compound & system & method & remark & shortest bond from adsorbate Sn to surface Ni [Å] \\
\hline
SnCl₄ on unpassivated NiAl(110) & undissociated, 1.08 molecules/nm² & rev-vdW-DF2 & partly dissociated, with a bond stretched by over 18%; at best metastable, as a reacted form is lower in r2SCAN+rVV10 & 2.64 \\